DFT results

formula & symmetry & theory & result \\
\hline
NiCoCm$_{2}$O$_{6}$ & R$\bar{3}$, No. 148 & r2SCAN+U & density 10.62 g/cm³; net moment 3 μB per formula unit; formation energy with spin-orbit coupling -2.368 eV/atom \\
Ba$_{2}$Ca$_{2}$Ga$_{3}$ & C2/m, No. 12 & DFT (r2SCAN) & density 3.94 g/cm³ \\